Calculated properties

NaAlS2 (P-4m2, no. 115) | HSE06+BSE | n_BSE(589 nm): 2.206